Simulation summary

Formula  Space group  System  Functional  Formation energy per atom [eV/atom]
Sc2AgCu  Cmcm  -  r²SCAN  -0.27
Au2Li  #227  -  MS0  -0.41
ScNiGa  Imma  -  SevenNet-l3i5 (machine-learned potential)  -0.60
ordered CoVSe1.5S1.5  #2  superlattice, 2/2 stacking  PBEsol  -0.70
Ag2AuPt  #164  superlattice, 3/3 stacking  PBEsol  -0.04
Rh3Zr2Hf  #71  -  PET-MAD-S 1.6 (machine-learned potential)  -0.92
ordered PbSi2.5Ge2.5  #2  superlattice, 2/2 stacking  PET-OMat-S (machine-learned potential)  0.18
AuAgSr2Ba2O4F2  #8  superlattice, 2/2 stacking  HSE06  -2.38